Calculations on the tetragonal TiTaSn (001) surface (No. 139) (14.6 Å thin film) with r²SCAN+SOC yield a near-Fermi-level density of states (DOS, window half-width ≈ 0.2 eV) of 0.507 states/eV per atom.
With SevenNet-0 (machine-learned potential), we obtain for a gold-on-magnesium substitution (Au$_{Mg}$) in CaTi2O4-type MgAl$_{2}$O$_{4}$ (substituted fraction x = 1/10) (remark: doubtful) a substitution energy E$_{sub}$ of 7.06 eV.
With r²SCAN+D3(BJ), we obtain for a sheet of Hf3Zr2S8Te2 (Cm) (1 layer) a VBM depth below vacuum of 5.31 eV.
With N12, we obtain for the neutral oxygen interstitial (O$_{i}$) in triclinic Rh$_{2}$CuAgAl$_{8}$ (No. 2) (24-atom supercell, referenced to the pure elements) (remark: doubtful: it includes the strain energy of another functional's geometry) an energy of formation of -2.90 eV.
Calculations on a silicon-on-aluminum substitution (Si$_{Al}$) (site 2 of 3) in rhombohedral ordered Ga$_{0.625}$Al$_{0.375}$As (No. 160) (substituted fraction x = 1/9) with DFT-r2SCAN yield a theoretical widest band gap in the vicinity of the Fermi level of 1.131 eV and a theoretical electronic gap between occupied and empty levels of 0.000 eV.
With EAM (force field), we obtain for trigonal Co$_{2}$NiCu$_{3}$ (No. 156) a lowest optical phonon frequency at Γ (imaginary shown as negative) of 56.00 cm⁻¹.
Calculations on a neutral palladium-site vacancy (V$_{Pd}$) (10-fold site) in orthorhombic Pd$_{3}$Pb$_{2}$Te$_{2}$ (No. 59) (28-atom supercell, referenced to the pure elements) with r²SCAN+rVV10 (remark: doubtful: it includes the strain energy of another functional's geometry) yield an energy of formation of 0.87 eV.
Calculations on hexagonal PtAu$_{15}$ (No. 187) with DFT-r2SCAN yield a near-Fermi-level density of states (DOS, window half-width ≈ 0.4 eV) of 0.307 states/eV per atom.
Calculations on orthorhombic PrNi$_{2}$In (No. 51) with DFT-PBEsol yield a highest spin moment of any atom of 1.859 Bohr magnetons.
With DFT-r2SCAN, we obtain for a neutral iron-site vacancy (V$_{Fe}$) (site 1 of 2) in orthorhombic YFe$_{6}$Ga$_{6}$ (No. 71) (26-atom supercell, referenced to the pure elements) (remark: doubtful) an energy of formation of 1.83 eV.
Calculations on a magnesium-on-silver substitution (Mg$_{Ag}$) (site 5 of 5) in tetragonal Ag$_{4}$Cu (No. 123) (6.25% Mg-doped) with DFT-HSE06 (remark: doubtful: differences from other cells or methods may come from unequal k-meshes, smearings or other settings) yield a near-Fermi-level density of states (DOS, window half-width ≈ 0.4 eV) of 0.234 states/eV per atom.
Calculations on the neutral oxygen interstitial (O$_{i}$) in orthorhombic Ba$_{3}$Sr$_{2}$Ca (No. 65) (supercell of 24 atoms) with rMS-RPBEl yield a near-Fermi-level density of states (DOS, window half-width ≈ 0.4 eV) of 1.399 states/eV per atom.
With r²SCAN+D3(BJ), we obtain for the neutral lithium self-interstitial (Li$_{i}$) in trigonal Li$_{2}$PdBr$_{6}$ (No. 162) (27-atom supercell, referenced to the pure elements) an energy of formation of -2.74 eV.
With DFT-r2SCAN, we obtain for In2AlPAs2 (I-4m2) a reciprocal of the direction-averaged inverse hole effective mass of 0.170 m_0.
Calculations on orthorhombic Ca$_{3}$MgF$_{8}$ (No. 71) with DFT-r2SCAN yield a V/N of 14.5 Å3/atom.
Calculations on a neutral O vacancy (site 2 of 4) in Ba4Sc3O10 (I4/mmm) (34-atom cell) with DFT-HSE06 yield a near-Fermi-level density of states (DOS, window half-width ≈ 0.4 eV) of 0.701 states/eV per atom.